Computed values

Crystal, Space group, System, Functional, Remark, Result
Th3AsN3, "R3m, #160", -, DFT (r2SCAN), -, density 9.85 g/cm³; energy above competing phases -6 meV/atom; cohesive energy 6.83 eV/atom
Fe4Al3, "I4/mmm, #139", -, DFT (r2SCAN), -, net moment 0.00 μB per atom
Ru3Ir (0001), "P63/mmc, #194", -, DFT (r2SCAN), -, surface energy 2.83 J/m²
Sc3S2, "P63mc, #186", -, r2SCAN+rVV10, -, bulk modulus 89 GPa
CaMg4Au2, P42/mnm, -, DFT (r2SCAN), -, volume 21.9 Å³ per atom
Ir2Si (001), "Pnma, #62", -, DFT-PBEsol, -, work function 5.10 eV
Ti4SiN2, Cmcm, -, r2SCANh, -, net moment 0.00 μB per atom
BaAu2In2, Pnma, (111) surface, DFT (r2SCAN), -, work function 3.21 eV
K3Ca2SbO6, "C2/m, #12", -, r2SCAN+rVV10, -, volume 14.9 Å³ per atom
Sr7Cu8MnO16, "I-4m2, #119", -, r2SCAN+U, the magnetic order is undecided, net moment 0.16 μB per atom
Nb3Te4, "P63/m, #176", -, r2SCAN+rVV10, -, density 7.20 g/cm³; energy above competing phases -33 meV/atom; cohesive energy 4.89 eV/atom; states at Fermi level 0.48 per eV per atom
CaMgTi2O6, "R3, #146", "neutral oxygen vacancy defect, O-rich", DFT (r2SCAN), -, defect formation energy 6.04 eV